DFT results

Crystal  Symmetry  Case  Theory  Remark  Calculated band-gap energy [eV]  observed
tetragonal ZnOsPd₆  P4/mmm, no. 123  -  HSE03  -  0.0  -
ScO2  C2/m  +1.2% biaxial strain in the (001) plane  HSE12  -  5.8  -
CH3N3O2S  P-1  at 0.5 GPa  HSE06+D3(BJ)  -  5.7  -
rhombohedral Ca₃NiMnO₆  R3̄c, no. 167  ε_biax = -3.6% in the (112̄0) plane, all other strains zero  HSE06 hybrid DFT  not the ground state  4.1  -
C7H7IN2S  P-1  at 2 GPa  r2SCAN+D4  -  3.2  -
rhombohedral Pt₃AuSn₈  R3̄, no. 148  -  revTPSS  -  0.0  -
monoclinic Te₂SeSO₈  Cm, no. 8  +0.5% axial strain in the [010] direction  GW (G0W0 from r2SCAN)  -  4.6  -
rhombohedral PtPd₃Ga₄  R3, no. 146  -  LDA (VWN)  -  0.0  -
orthorhombic Ru₃CoAgAl₄  Fmm2, no. 42  ε_biax = +3.6% in the (001) plane, all other strains zero  HSE06 hybrid DFT  -  0.0  -
C4H20Cl6Ir2O6  P-1  +3% uniaxial strain along [100], other dimensions held  BEEF-vdW  -  2.1  -
monoclinic C₁₆H₁₀ZnN₄S₄  C2, no. 5  (010) in-plane biaxial strain of -1%  DD-r2SCANH  -  4.8  -
hexagonal CuCoS₂  P6₃/mmc, no. 194  -  PBEsol+SOC  doubtful: the gap is so narrow that the bands may be crossed or inverted  0.1  -
V3Ag  Pm-3m  at 7.5 GPa  LDA (VWN)  -  0.0  -
orthorhombic GeCSn₆  Cmm2, no. 35  -  HSE06 hybrid DFT  -  0.0  -
21H-SiC  P3m1, no. 156  ε_biax = +3% in the (0001) plane, all other strains zero  DD-RSH-CAM  -  2.6  unstrained SiC (4H, P63mc): band gap = 3.26 eV (below 5 K)
tetragonal Cu₂MnGaSe₄  I4̄2m, no. 121  -  r2SCAN meta-GGA  -  0.0  -